Simulation summary

Crystal	System	Method	Remark	Result
low-density amorphous InGaZnO4 (5.24 g/cm³)	Ga atom (bonded to 4 O; 3.81 Å from the defect) at interstitial H (charge +1; as a hydroxyl; nearest metals Ga at 2.4 Å, Ga at 2.5 Å, Ga at 2.5 Å, Ga at 2.6 Å and Zn at 2.8 Å)	r²SCAN	such values missed their lab check; a learned potential made the glass	nuclear quadrupole coupling constant C_Q of ⁷¹Ga 18.6 MHz; asymmetry parameter of the nuclear quadrupole interaction 0.83
amorphous In-Ga-Zn oxide (In:Ga:Zn = 1:3:2)	Ga atom (bonded to 4 O at 1.82 to 1.92 Å), defect-free, quenched sample 2	HSE06 on r2SCAN geometries	such values missed their lab check; a learned potential made the glass	nuclear quadrupole coupling constant C_Q of ⁷¹Ga -10.9 MHz
non-crystalline In–Ga–Zn oxide with [In]:[Ga]:[Zn] = 1:1:4	Ga atom (bonded to 4 O; 2.97 Å from the defect) at an O vacancy (charge +2; the missing O was bonded to 2 Ga and 1 Zn; nearest metals Zn at 2.6 Å, Ga at 3.0 Å, Zn at 3.1 Å, Ga at 3.1 Å and In at 3.1 Å)	HSE06 on r2SCAN geometries	such values missed their lab check; a learned potential made the glass; includes a lasting rearrangement of the glass	nuclear quadrupole coupling constant C_Q of ⁷¹Ga 20.1 MHz
non-crystalline In–Ga–Zn oxide with [In]:[Ga]:[Zn] = 1:2:1	Ga atom (bonded to 4 O at 1.79 to 1.90 Å), quenched structure 4, no defects	LAK on r2SCAN geometries	such values missed their lab check; a learned potential made the glass	nuclear quadrupole coupling constant C_Q of ⁷¹Ga -16.9 MHz
Ga2O3 in the amorphous state	Ga atom (bonded to 4 O; 2.59 Å from the defect) at interstitial H (charge -1; as a hydroxyl; nearest metals Ga at 2.4 Å, Ga at 2.5 Å, Ga at 2.5 Å, Ga at 2.6 Å and Ga at 2.7 Å)	HSE06 on r2SCAN geometries	such values missed their lab check; a learned potential made the glass; metals trap two of the electrons, and in HSE06 such forms are almost never as stable as charge +1; includes a lasting rearrangement of the glass	nuclear quadrupole coupling constant C_Q of ⁷¹Ga 20.6 MHz